Computed values

a Σ17 symmetric tilt grain boundary with boundary plane (334) and tilt axis [1-10] in RhAl (CsCl structure) was studied in PBEsol (remark: not checked against measurements; a lower structure may exist), where its grain boundary energy equals 1.706 J/m^2.